Simulation summary

Task: estimate the Boltzmann equation in r2SCAN result for NaZnP [P63/mmc].
Answer: mean phonon thermal conductivity at 300 K calculated with the r2SCAN functional 4.19 W/m·K, ratio of maximum to minimum directional lattice thermal conductivity at 300 K from the Boltzmann transport equation with the r2SCAN functional 3.94, κ_lat along the lowest-conductivity axis (T = 300 K, BTE, r²SCAN) 1.42 W/m·K and average relative linewidth ⟨Γ/ω⟩ at 300 K from the r2SCAN phonon Boltzmann equation 2.0 %

Task: estimate the DFT (r2SCAN) result for LiZnSb (lithium zinc antimonide) [F-43m] (temperature: 300).
Answer: κL along the highest-κ direction at 300 K (r2SCAN, BTE) 4.56 W/m·K, κ_lat along the lowest-conductivity axis (T = 300 K, BTE, r²SCAN) 4.56 W/m·K, ratio of maximum to minimum directional lattice thermal conductivity at 300 K from the Boltzmann transport equation with the r2SCAN functional 1.00, average lattice thermal conductivity κL at 300 K without isotope scattering (Boltzmann transport equation, r2SCAN) 4.63 W/m·K, average relative linewidth ⟨Γ/ω⟩ at 300 K from the r2SCAN phonon Boltzmann equation 2.3 % and phonon mean free path at 50% cumulative lattice thermal conductivity at 300 K (BTE, r2SCAN) 16.1 nm

Q: What does DFT (r2SCAN) give for OsAs2 (osmium arsenide) [I4/mcm]?
A: The E_form is 0.28 eV per atom.

Q: What does r2SCAN, of the electrons alone, at long wavelengths give for Ca2SbI [R-3m]?
A: The n_max − n_min is 0.164 and the refractive index is 2.473.

Task: estimate the DFT (r2SCAN) result for hcp Mg [P63/mmc].
Answer: net magnetization 0.00 μB/atom

Q: What does DFT (r2SCAN) give for Pt5InSi (platinum indium silicide) [P4/mmm]?
A: The net magnetization is 0.00 μB/atom.

Q: What does DFT (r2SCAN) give for ScPtSi (scandium platinum silicide) [Pnma]?
A: The current spin polarisation (positive for majority spin) is 0.0 %, the lowest plasma frequency ωp along any direction is 3.02 eV, the plasma frequency maximized over polarization directions is 5.10 eV, the product of bulk resistivity and electron mean free path is 17.8 10⁻¹⁶ Ω m², the ρλ along the best axis is 10.1 10⁻¹⁶ Ω m² and the resistivity times electron mean free path along the axis where the product is largest is 32.7 10⁻¹⁶ Ω m².

Q: What does r2SCAN, on the structure from PBE0 give for Cs3AlF6 (cesium aluminum fluoride) [Fm-3m]?
A: The electronic contribution to the dielectric constant (r2SCAN) is 2.18.